Simulation summary

- 4H-SiC [P63mc], Be on Si's site next to Ge on Si's site, 4H polytype, charge -2, on the Si site with 4 C at 1.89 to 1.90 Å: r2SCAN Q_C (Bader, single atom at r = 1.1 Å from the defect centre) -2.43 e, C Bader charge (mean of 2 atoms, 2.4 Å from defect centre) -2.79 e, C Bader charge (mean of 2 atoms, 2.5 Å from defect centre) -2.48 e, Si Bader charge (mean of 2 atoms, 2.6 Å from defect centre) 2.77 e, Si Bader charge (mean of 2 atoms, 2.7 Å from defect centre) 2.77 e, Q_C (Bader, single atom at r = 3.3 Å from the defect centre) -2.79 e
- bare Cu2O(111) surface, C atom (in C6H16NSi; bonded to 3 H and C; one of 4 alike) of reacted SiH3(NiPr2) (split into C6H16NSi (on Cu and O) and H (on Cu)), coverage 0.81 per nm²: r²SCAN on r²SCAN+rVV10 geometries (remark: another termination may be more stable; the surface is metastable, as it has a lower form; includes a rearrangement of the slab; other products may be lower) Bader effective charge of carbon in the ground state 0.03 e, Bader charge of C with the core hole (hole charge included) -1.11 e, Bader electrons gained by the adsorbate upon core-hole creation (overestimates the charge transfer) 0.15, spread of the C 1s initial-state shifts across like atoms (highest minus lowest) 0.13 eV
- CoTi [Pm-3m], C trapped at a vacancy of Co, C next to 2 Co and 4 Ti: r2SCAN (remark: run without spin, though r2SCAN and PBEsol would make the crystal ferromagnetic) net Bader charge of carbon -1.65 e, volume of the C atom's Bader basin 10.3 Å3
- bare anatase TiO2(101), C atom (bonded to O, and to Ti of the surface) of intact adsorbed CO, coverage 0.86 per nm²: r²SCAN on r²SCAN+rVV10 geometries (remark: less sure, as electrons probably drifted into a level that the hole pulls down) Bader charge of C with the core hole (hole charge included) 0.81 e, Bader electrons gained by the adsorbate upon core-hole creation (overestimates the charge transfer) 0.59
- GaAs(100)-(2×2), ending in As dimers with one H each, C atom (in C5H16NSi, which has no bond to the surface; bonded to 3 H and N; one of 2 alike) of reacted SiMe3(NMe2) (turned into C5H16NSi (with H from the slab, with no bond to the surface)), coverage 0.78 per nm²: r²SCAN on r²SCAN+rVV10 geometries (remark: other products may be lower) Bader effective charge of carbon in the ground state 0.22 e, Bader charge of C with the core hole (hole charge included) -0.82 e, Bader electrons gained by the adsorbate upon core-hole creation (overestimates the charge transfer) 0.18, spread of the C 1s initial-state shifts across like atoms (highest minus lowest) 0.12 eV
- a-SiO2 with OH coverage of 4.1 nm⁻², C atom (in C5H5Zr; bonded to H, 2 C and Zr; one of 5 alike) of the adsorbed product of the step O-H* + (O)2Zr(C5H5)(NMe2)* → (O)3Zr(C5H5)* + HNMe2 (earlier: ZrCp(NMe2)3 binds at O-H and loses NMe2 as HNMe2, then the grafted group loses NMe2 as HNMe2 to another O-H), coverage 0.69 per nm²: r²SCAN on r²SCAN+rVV10 geometries (remark: one small patch, and a learned potential made the glass; the surface is metastable, as it has a lower form; the product may have lower forms) Bader effective charge of carbon in the ground state -0.18 e, Bader charge of C with the core hole (hole charge included) -1.28 e, Bader electrons gained by the adsorbate upon core-hole creation (overestimates the charge transfer) 0.20, spread of the C 1s initial-state shifts across like atoms (highest minus lowest) 0.11 eV
- bare Pt(111), C atom (bonded to 3 H and N; one of 6 alike) of intact adsorbed HfCp(NMe2)3, coverage 0.94 per nm²: r²SCAN on r²SCAN+rVV10 geometries Bader effective charge of carbon in the ground state 0.30 e, Bader charge of C with the core hole (hole charge included) -0.79 e, Bader electrons gained by the adsorbate upon core-hole creation (overestimates the charge transfer) 0.58
- Ru(0001) with one fcc-bound H atom per top-layer Ru atom, C atom (bonded to 3 H and C; one of 6 alike) of intact adsorbed SiH2(NHtBu)2, coverage 0.63 per nm²: r²SCAN on r²SCAN+rVV10 geometries (remark: at best metastable, as a reacted form is lower; the hole is probably overscreened in this small cell; a charge-transfer final state, so the main line may lie higher) Bader charge of C with the core hole (hole charge included) -1.09 e, Bader electrons gained by the adsorbate upon core-hole creation (overestimates the charge transfer) 0.40
- clean β-Si3N4(0001) slab, C atom (bonded to H and 2 C) of intact adsorbed RuCp2, coverage 0.67 per nm²: r²SCAN on r²SCAN+rVV10 geometries (remark: the surface is metastable, as it has a lower form; partly dissociated, with a bond stretched by over 18%) Bader effective charge of carbon in the ground state -0.15 e
- hydroxylated (0001) surface of α-Al2O3 with a bridging OH density of 15.3 nm⁻², C atom (in C2H6AlO; bonded to 3 H and Al) of the adsorbed product of the step O-AlMe2* + H2O2 → O-AlMe(OMe)* + H2O (earlier: AlMe3 monomer binds at O-H and loses Me as CH4), coverage 0.73 per nm²: r²SCAN on r²SCAN+rVV10 geometries (remark: the product may have lower forms) Bader effective charge of carbon in the ground state -0.70 e, Bader charge of C with the core hole (hole charge included) -1.36 e, Bader electrons gained by the adsorbate upon core-hole creation (overestimates the charge transfer) 0.10
- (2×1)-reconstructed Si0.5Ge0.5(100) with each dimer atom capped by a single Cl, C atom (in C4H10AlO; bonded to 3 H and C; one of 2 alike) of reacted AlMe2(OiPr) (split into C4H10AlClO (with Cl from the slab, with no bond to the surface) and CH3 (on Ge)), coverage 0.82 per nm²: r²SCAN on r²SCAN+rVV10 geometries (remark: one random arrangement of the alloy; other products may be lower) Bader effective charge of carbon in the ground state 0.01 e, Bader charge of C with the core hole (hole charge included) -1.12 e, Bader electrons gained by the adsorbate upon core-hole creation (overestimates the charge transfer) 0.10
- clean Ir(111), C atom (bonded to O and 2 C; one of 3 alike) of intact adsorbed Ir(acac)3, coverage 0.63 per nm²: r²SCAN on r²SCAN+rVV10 geometries Bader effective charge of carbon in the ground state 0.70 e, spread of the C 1s initial-state shifts across like atoms (highest minus lowest) 0.38 eV
- a-Si2N2O carrying 1.7 NH2, 3.4 OH and 3.4 NH groups per square nanometre, C atom (bonded to 3 H and C) of intact adsorbed MeCHO, coverage 0.85 per nm²: r²SCAN on r²SCAN+rVV10 geometries (remark: one small patch, and a learned potential made the glass; the surface is metastable, as it has a lower form; at best metastable, as a reacted form is lower) Bader effective charge of carbon in the ground state 0.00 e, Bader charge of C with the core hole (hole charge included) -1.11 e, Bader electrons gained by the adsorbate upon core-hole creation (overestimates the charge transfer) 0.21
- bare rutile SnO2(110), C atom (in C9H17HfN2; bonded to H, 2 C and Hf; one of 5 alike) of reacted HfCp(NMe2)3 (split into C9H17HfN2 (on O) and C2H6N (on Sn)), coverage 0.78 per nm²: r²SCAN on r²SCAN+rVV10 geometries (remark: other products may be lower) Bader effective charge of carbon in the ground state -0.20 e, Bader charge of C with the core hole (hole charge included) -1.29 e, Bader electrons gained by the adsorbate upon core-hole creation (overestimates the charge transfer) 0.23, spread of the C 1s initial-state shifts across like atoms (highest minus lowest) 0.23 eV
- clean Cu(111), C atom (bonded to 3 H and C; one of 12 alike) of intact adsorbed Hf(OtBu)4, coverage 0.67 per nm²: r²SCAN on r²SCAN+rVV10 geometries Bader effective charge of carbon in the ground state -0.02 e, spread of the C 1s initial-state shifts across like atoms (highest minus lowest) 0.24 eV
- clean (0001) surface of hexagonal La2O3, C atom (bonded to H and 2 C, and to La of the surface) of intact adsorbed hexafluoroacetylacetone (enol), coverage 0.83 per nm²: r²SCAN on r²SCAN+rVV10 geometries Bader effective charge of carbon in the ground state -0.02 e
- pristine (-111) facet of m-HfO2, C atom (bonded to H, C and S; one of 2 alike) of intact adsorbed thiophene, coverage 0.76 per nm²: r²SCAN on r²SCAN+rVV10 geometries Bader effective charge of carbon in the ground state -0.42 e, Bader charge of C with the core hole (hole charge included) -1.29 e, Bader electrons gained by the adsorbate upon core-hole creation (overestimates the charge transfer) 0.17, spread of the C 1s initial-state shifts across like atoms (highest minus lowest) 0.14 eV
- bare GaN(10-10) surface, C atom (bonded to O and W, and to N of the surface) of intact adsorbed W(CO)6, coverage 1.01 per nm²: r²SCAN on r²SCAN+rVV10 geometries (remark: at best metastable, as a reacted form is lower) Bader effective charge of carbon in the ground state 1.04 e
- hydroxyl-covered monoclinic ZrO2(-111) with a bridging OH density of 4.5 × 10¹⁴ cm⁻², C atom (in C12H29N3Ta; bonded to 3 H and C; one of 7 alike) of the adsorbed product of the step O-H* + Ta(NtBu)(NEt2)3 → O-Ta(NtBu)(NEt2)2* + HNEt2, coverage 0.75 per nm²: r²SCAN on r²SCAN+rVV10 geometries (remark: the product may have lower forms) Bader effective charge of carbon in the ground state 0.01 e, Bader charge of C with the core hole (hole charge included) -1.08 e, Bader electrons gained by the adsorbate upon core-hole creation (overestimates the charge transfer) 0.18, spread of the C 1s initial-state shifts across like atoms (highest minus lowest) 0.46 eV
- clean Rh(111), C atom (bonded to H, 2 C and Ru, and to Rh of the surface) of intact adsorbed Ru(EtCp)2, coverage 1.01 per nm²: r²SCAN on r²SCAN+rVV10 geometries (remark: partly dissociated, with a bond stretched by over 18%) Bader charge of C with the core hole (hole charge included) -1.08 e, Bader electrons gained by the adsorbate upon core-hole creation (overestimates the charge transfer) 0.96
- TiSi2 [Cmcm], C in an interstitial position, most stable site, C next to 3 Si and 2 Ti: r2SCAN net Bader charge of carbon -2.51 e, volume of the C atom's Bader basin 12.8 Å3
- NiSi(010) (clean surface, Pnma indexing, b = shortest axis), C atom (bonded to 3 H and C; one of 2 alike) of intact adsorbed ZnEt2, coverage 0.44 per nm²: r²SCAN on r²SCAN+rVV10 geometries (remark: the thin slab distorts; the surface is metastable, as it has a lower form; at best metastable, as a reacted form is lower) Bader effective charge of carbon in the ground state -0.02 e, Bader charge of C with the core hole (hole charge included) -1.08 e, Bader electrons gained by the adsorbate upon core-hole creation (overestimates the charge transfer) 0.36, spread of the C 1s initial-state shifts across like atoms (highest minus lowest) 0.16 eV
- monoclinic Ga2O3, defect pair of Ti substituting for Ga and C substituting for O, charge +1, on the O site with 3 Ga at 1.84 to 1.94 Å and the Ga site with 6 O at 1.94 to 2.07 Å, atom: C with 1 O at 1.56 Å, 2 Ga at 1.96 to 1.97 Å and 1 Ti at 2.04 Å, part of the defect: r2SCAN ground-state partial charge on carbon from Bader analysis -0.74 e
- AlSb [F-43m], C_Sb at the ISF on the (111) plane, charge -1: r²SCAN (VASP) Bader charge on C at the site closest to the fault plane -2.8 e, d_min(C–Al) at the site closest to the fault plane 2.045 Å, off-center displacement of C at the site closest to the fault plane 0.01 Å, Bader charge of C far from the fault -2.8 e, shortest C–Al bond length far from the fault 2.045 Å, C off-site displacement (far from the fault plane) 0.01 Å
- bare AlN(10-10), C atom (in C4F3; bonded to F and 2 C) of reacted hexafluorobutadiene (split into 3 × F (on Al) and C4F3 (on Al and N)), coverage 1.08 per nm²: r²SCAN on r²SCAN+rVV10 geometries (remark: other products may be lower) Bader effective charge of carbon in the ground state 0.59 e, Bader charge of C with the core hole (hole charge included) -0.51 e, Bader electrons gained by the adsorbate upon core-hole creation (overestimates the charge transfer) 0.41
- bare TiN(100) surface, C atom (in C3H7O; bonded to 3 H and C; one of 2 alike) of the adsorbed product of the step Ti(OiPr)4 → Ti(OiPr)3* + OiPr*, coverage 0.86 per nm²: r²SCAN on r²SCAN+rVV10 geometries (remark: not fully relaxed in its magnetic state; the product may have lower forms) Bader effective charge of carbon in the ground state 0.11 e, spread of the C 1s initial-state shifts across like atoms (highest minus lowest) 0.30 eV
- clean Ti(0001), C atom (in C2H3O; bonded to 3 H and C) of reacted acetic acid (split into C2H3O (on Ti) and OH (on Ti)), coverage 0.84 per nm²: r²SCAN on r²SCAN+rVV10 geometries (remark: other products may be lower) Bader effective charge of carbon in the ground state -0.05 e, Bader charge of C with the core hole (hole charge included) -1.09 e, Bader electrons gained by the adsorbate upon core-hole creation (overestimates the charge transfer) 0.56
- bare MgO(100), C atom (in C4F5; bonded to 2 F and C) of reacted hexafluorobutadiene (split into C4F5 (on Mg and O) and F (on Mg)), coverage 0.71 per nm²: r²SCAN on r²SCAN+rVV10 geometries (remark: other products may be lower) Bader effective charge of carbon in the ground state 1.07 e
- excess carbon atom in a-W36Si14N50, in one cell, at the most stable site, with nearby atoms Si 1.83, W 2.09, W 2.15, W 2.31 Å away: r2SCAN (remark: a most stable site has a host atom moved to another place, and a lower one may have been missed; a learned potential made the glass) QTAIM charge on C -1.76 e, approximate partial volume of C -5.0 Å3, max. host atom displacement (N moves most) 2.26 Å
- (2×1)-reconstructed Si(100) surface with each dimer atom capped by one Br, C atom (in CH3; bonded to 3 H, and to Si of the surface) of reacted AlMe2Cl (split into CH3AlBrCl (with Br from the slab, with no bond to the surface) and CH3 (on Si)), coverage 0.85 per nm²: r²SCAN on r²SCAN+rVV10 geometries (remark: other products may be lower) Bader effective charge of carbon in the ground state -0.69 e, Bader charge of C with the core hole (hole charge included) -1.44 e, Bader electrons gained by the adsorbate upon core-hole creation (overestimates the charge transfer) 0.31
- hydroxylated wurtzite ZnO(0001), with 5.6 bridging OH per nm², C atom (bonded to 2 H, C and Zn, and to Zn of the surface) of intact adsorbed ZnEt2, coverage 0.92 per nm²: r²SCAN on r²SCAN+rVV10 geometries (remark: the slab has an unscreened polarization field; at best metastable, as a reacted form is lower; a bond of the surface opens) Bader effective charge of carbon in the ground state -0.40 e, Bader charge of C with the core hole (hole charge included) -1.17 e, Bader electrons gained by the adsorbate upon core-hole creation (overestimates the charge transfer) 0.27